Task: estimate the SCAN+rVV10 result for VPt2Al (Fm-3m).
Answer: volume 14 Å³/atom

Task: estimate the r2SCAN+SOC result for tetragonal TiZn2Sb (P4/mmm) (remark: doubtful).
Answer: mean Fermi velocity 4.707 10⁵ m/s